Task: estimate the r2SCAN+SOC result for Zn substituting for In in Hf10In3Sb3 (P-62m) (1 in 6) (remark: doubtful: it includes the strain energy of another functional's geometry).
Answer: substitutional energy 0.02 eV

Task: estimate the LDA result for a silver substitutional on cadmium (site 1 of 3) in trigonal ZnCd3Mg2S6 (P3m1, #156) (1 in 12) (remark: doubtful: it includes the strain energy of another functional's geometry).
Answer: substitutional energy 2.07 eV